Calculated properties

Compound; Symmetry; Functional; Volume [Å³ per atom]
As2SnSe5; P1, No. 1; rVV10; 31